Relaxed structures from a DFT study of V (Im-3m); in tension along [111]

They can include metastable forms, forms that only their symmetry keeps from distorting, and reference structures, such as a clean host or a free molecule. Many lattices were held, and may come from another functional.

The crystal (V), relaxed in r2SCAN with its tensile strain held at 1% and its other strains free:
{"group": "R-3m", "cell": {"a": 4.198, "c": 2.609}, "sites": [["V", "3a", 0, 0, 0]]}

The crystal (V), relaxed in r2SCAN with its tensile strain held at 2.5% and its other strains free:
{"group": "R-3m", "cell": {"a": 4.172, "c": 2.647}, "sites": [["V", "3a", 0, 0, 0]]}

The crystal (V), relaxed in r2SCAN with its tensile strain held at 5% and its other strains free:
{"group": "R-3m", "cell": {"a": 4.128, "c": 2.712}, "sites": [["V", "3a", 0, 0, 0]]}

The crystal (V), relaxed in r2SCAN with its tensile strain held at 7.5% and its other strains free:
{"group": "R-3m", "cell": {"a": 4.081, "c": 2.777}, "sites": [["V", "3a", 0, 0, 0]]}

The crystal (V), relaxed in r2SCAN with its tensile strain held at 6.25% and its other strains free:
{"group": "R-3m", "cell": {"a": 4.105, "c": 2.744}, "sites": [["V", "3a", 0, 0, 0]]}

The crystal (V), relaxed in r2SCAN with its tensile strain held at 5.63% and its other strains free:
{"group": "R-3m", "cell": {"a": 4.117, "c": 2.728}, "sites": [["V", "3a", 0, 0, 0]]}

The crystal (V), relaxed in r2SCAN with its tensile strain held at 10% and its other strains free:
{"group": "R-3m", "cell": {"a": 4.042, "c": 2.841}, "sites": [["V", "3a", 0, 0, 0]]}

The crystal (V), relaxed in r2SCAN with its tensile strain held at 6.88% and its other strains free:
{"group": "R-3m", "cell": {"a": 4.093, "c": 2.761}, "sites": [["V", "3a", 0, 0, 0]]}

The crystal (V), relaxed in r2SCAN with its tensile strain held at 12.5% and its other strains free:
{"group": "R-3m", "cell": {"a": 4.013, "c": 2.906}, "sites": [["V", "3a", 0, 0, 0]]}

The crystal (V), relaxed in r2SCAN with its tensile strain held at 15% and its other strains free:
{"group": "R-3m", "cell": {"a": 3.988, "c": 2.97}, "sites": [["V", "3a", 0, 0, 0]]}

The crystal (V), relaxed in r2SCAN with its tensile strain held at 17.5% and its other strains free:
{"group": "R-3m", "cell": {"a": 3.966, "c": 3.035}, "sites": [["V", "3a", 0, 0, 0]]}

The crystal (V), relaxed in r2SCAN with its tensile strain held at 20% and its other strains free:
{"group": "R-3m", "cell": {"a": 3.947, "c": 3.099}, "sites": [["V", "3a", 0, 0, 0]]}

The crystal (V), relaxed in r2SCAN with its tensile strain held at 22.5% and its other strains free:
{"group": "R-3m", "cell": {"a": 3.928, "c": 3.164}, "sites": [["V", "3a", 0, 0, 0]]}

The crystal (V), relaxed in r2SCAN with its tensile strain held at 25% and its other strains free:
{"group": "R-3m", "cell": {"a": 3.911, "c": 3.229}, "sites": [["V", "3a", 0, 0, 0]]}

The crystal (V), relaxed in r2SCAN with its tensile strain held at 27.5% and its other strains free:
{"group": "R-3m", "cell": {"a": 3.894, "c": 3.293}, "sites": [["V", "3a", 0, 0, 0]]}

The crystal (V), relaxed in r2SCAN with its tensile strain held at 30% and its other strains free:
{"group": "R-3m", "cell": {"a": 3.876, "c": 3.358}, "sites": [["V", "3a", 0, 0, 0]]}

The crystal (V), relaxed in r2SCAN with its tensile strain held at 32.5% and its other strains free:
{"group": "R-3m", "cell": {"a": 3.859, "c": 3.422}, "sites": [["V", "3a", 0, 0, 0]]}

The crystal (V), relaxed in r2SCAN with its tensile strain held at 35% and its other strains free:
{"group": "R-3m", "cell": {"a": 3.842, "c": 3.487}, "sites": [["V", "3a", 0, 0, 0]]}

The crystal (V), relaxed in r2SCAN with its tensile strain held at 40% and its other strains free:
{"group": "R-3m", "cell": {"a": 3.803, "c": 3.616}, "sites": [["V", "3a", 0, 0, 0]]}

The crystal (V), relaxed in r2SCAN with its tensile strain held at 42.5% and its other strains free:
{"group": "R-3m", "cell": {"a": 3.773, "c": 3.681}, "sites": [["V", "3a", 0, 0, 0]]}

The crystal (V), relaxed in r2SCAN with its tensile strain held at 37.5% and its other strains free:
{"group": "R-3m", "cell": {"a": 3.822, "c": 3.551}, "sites": [["V", "3a", 0, 0, 0]]}

The crystal (V), relaxed in PBEsol with its tensile strain held at 1% and its other strains free:
{"group": "R-3m", "cell": {"a": 4.166, "c": 2.588}, "sites": [["V", "3a", 0, 0, 0]]}

The crystal (V), relaxed in PBEsol with its tensile strain held at 2.5% and its other strains free:
{"group": "R-3m", "cell": {"a": 4.141, "c": 2.626}, "sites": [["V", "3a", 0, 0, 0]]}

The crystal (V), relaxed in PBEsol with its tensile strain held at 5% and its other strains free:
{"group": "R-3m", "cell": {"a": 4.098, "c": 2.69}, "sites": [["V", "3a", 0, 0, 0]]}

The crystal (V), relaxed in PBEsol with its tensile strain held at 7.5% and its other strains free:
{"group": "R-3m", "cell": {"a": 4.052, "c": 2.754}, "sites": [["V", "3a", 0, 0, 0]]}

The crystal (V), relaxed in PBEsol with its tensile strain held at 10% and its other strains free:
{"group": "R-3m", "cell": {"a": 4.015, "c": 2.819}, "sites": [["V", "3a", 0, 0, 0]]}

The crystal (V), relaxed in PBEsol with its tensile strain held at 6.25% and its other strains free:
{"group": "R-3m", "cell": {"a": 4.075, "c": 2.722}, "sites": [["V", "3a", 0, 0, 0]]}

The crystal (V), relaxed in PBEsol with its tensile strain held at 12.5% and its other strains free:
{"group": "R-3m", "cell": {"a": 3.986, "c": 2.883}, "sites": [["V", "3a", 0, 0, 0]]}

The crystal (V), relaxed in PBEsol with its tensile strain held at 15% and its other strains free:
{"group": "R-3m", "cell": {"a": 3.962, "c": 2.947}, "sites": [["V", "3a", 0, 0, 0]]}

The crystal (V), relaxed in PBEsol with its tensile strain held at 17.5% and its other strains free:
{"group": "R-3m", "cell": {"a": 3.941, "c": 3.011}, "sites": [["V", "3a", 0, 0, 0]]}

The crystal (V), relaxed in PBEsol with its tensile strain held at 20% and its other strains free:
{"group": "R-3m", "cell": {"a": 3.922, "c": 3.075}, "sites": [["V", "3a", 0, 0, 0]]}

The crystal (V), relaxed in PBEsol with its tensile strain held at 22.5% and its other strains free:
{"group": "R-3m", "cell": {"a": 3.901, "c": 3.139}, "sites": [["V", "3a", 0, 0, 0]]}

The crystal (V), relaxed in PBEsol with its tensile strain held at 25% and its other strains free:
{"group": "R-3m", "cell": {"a": 3.884, "c": 3.203}, "sites": [["V", "3a", 0, 0, 0]]}

The crystal (V), relaxed in PBEsol with its tensile strain held at 27.5% and its other strains free:
{"group": "R-3m", "cell": {"a": 3.866, "c": 3.267}, "sites": [["V", "3a", 0, 0, 0]]}

The crystal (V), relaxed in PBEsol with its tensile strain held at 30% and its other strains free:
{"group": "R-3m", "cell": {"a": 3.848, "c": 3.331}, "sites": [["V", "3a", 0, 0, 0]]}

The crystal (V), relaxed in PBEsol with its tensile strain held at 32.5% and its other strains free:
{"group": "R-3m", "cell": {"a": 3.831, "c": 3.395}, "sites": [["V", "3a", 0, 0, 0]]}

The crystal (V), relaxed in PBEsol with its tensile strain held at 40% and its other strains free:
{"group": "R-3m", "cell": {"a": 3.763, "c": 3.587}, "sites": [["V", "3a", 0, 0, 0]]}

The crystal (V), relaxed in PBEsol with its tensile strain held at 35% and its other strains free:
{"group": "R-3m", "cell": {"a": 3.811, "c": 3.459}, "sites": [["V", "3a", 0, 0, 0]]}

The crystal (V), relaxed in PBEsol with its tensile strain held at 37.5% and its other strains free:
{"group": "R-3m", "cell": {"a": 3.789, "c": 3.523}, "sites": [["V", "3a", 0, 0, 0]]}

The crystal (V), relaxed in RPBE with its tensile strain held at 1% and its other strains free:
{"group": "R-3m", "cell": {"a": 4.253, "c": 2.642}, "sites": [["V", "3a", 0, 0, 0]]}

The crystal (V), relaxed in RPBE with its tensile strain held at 2.5% and its other strains free:
{"group": "R-3m", "cell": {"a": 4.228, "c": 2.681}, "sites": [["V", "3a", 0, 0, 0]]}

The crystal (V), relaxed in RPBE with its tensile strain held at 5% and its other strains free:
{"group": "R-3m", "cell": {"a": 4.187, "c": 2.746}, "sites": [["V", "3a", 0, 0, 0]]}

The crystal (V), relaxed in RPBE with its tensile strain held at 7.5% and its other strains free:
{"group": "R-3m", "cell": {"a": 4.143, "c": 2.812}, "sites": [["V", "3a", 0, 0, 0]]}

The crystal (V), relaxed in RPBE with its tensile strain held at 10% and its other strains free:
{"group": "R-3m", "cell": {"a": 4.104, "c": 2.877}, "sites": [["V", "3a", 0, 0, 0]]}

The crystal (V), relaxed in RPBE with its tensile strain held at 12.5% and its other strains free:
{"group": "R-3m", "cell": {"a": 4.075, "c": 2.942}, "sites": [["V", "3a", 0, 0, 0]]}

The crystal (V), relaxed in RPBE with its tensile strain held at 15% and its other strains free:
{"group": "R-3m", "cell": {"a": 4.05, "c": 3.008}, "sites": [["V", "3a", 0, 0, 0]]}

The crystal (V), relaxed in RPBE with its tensile strain held at 17.5% and its other strains free:
{"group": "R-3m", "cell": {"a": 4.028, "c": 3.073}, "sites": [["V", "3a", 0, 0, 0]]}

The crystal (V), relaxed in RPBE with its tensile strain held at 20% and its other strains free:
{"group": "R-3m", "cell": {"a": 4.009, "c": 3.139}, "sites": [["V", "3a", 0, 0, 0]]}

The crystal (V), relaxed in RPBE with its tensile strain held at 22.5% and its other strains free:
{"group": "R-3m", "cell": {"a": 3.99, "c": 3.204}, "sites": [["V", "3a", 0, 0, 0]]}

The crystal (V), relaxed in RPBE with its tensile strain held at 25% and its other strains free:
{"group": "R-3m", "cell": {"a": 3.973, "c": 3.269}, "sites": [["V", "3a", 0, 0, 0]]}

The crystal (V), relaxed in RPBE with its tensile strain held at 27.5% and its other strains free:
{"group": "R-3m", "cell": {"a": 3.956, "c": 3.335}, "sites": [["V", "3a", 0, 0, 0]]}

The crystal (V), relaxed in RPBE with its tensile strain held at 30% and its other strains free:
{"group": "R-3m", "cell": {"a": 3.938, "c": 3.4}, "sites": [["V", "3a", 0, 0, 0]]}

The crystal (V), relaxed in RPBE with its tensile strain held at 32.5% and its other strains free:
{"group": "R-3m", "cell": {"a": 3.92, "c": 3.466}, "sites": [["V", "3a", 0, 0, 0]]}

The crystal (V), relaxed in RPBE with its tensile strain held at 35% and its other strains free:
{"group": "R-3m", "cell": {"a": 3.902, "c": 3.531}, "sites": [["V", "3a", 0, 0, 0]]}

The crystal (V), relaxed in RPBE with its tensile strain held at 40% and its other strains free:
{"group": "R-3m", "cell": {"a": 3.857, "c": 3.662}, "sites": [["V", "3a", 0, 0, 0]]}

The crystal (V), relaxed in RPBE with its tensile strain held at 37.5% and its other strains free:
{"group": "R-3m", "cell": {"a": 3.882, "c": 3.596}, "sites": [["V", "3a", 0, 0, 0]]}
